Task: estimate the HSE06 result for Al_B-Al_B in h-BN (at the measured lattice, charge +1, spin 1/2, about C2 symmetry, nucleus: B with 3 N at 1.42 to 1.47 Å, 2.88 Å from the atom with the most spin, mean of 2 alike).
Answer: ¹¹B nuclear quadrupole coupling eQV_zz/h 3.77 MHz, asymmetry parameter η 0.12, N↑ − N↓ in the atom's Voronoi cell 0.001 electrons and Ns↑ − Ns↓ in the atom's PAW sphere -0.001 electrons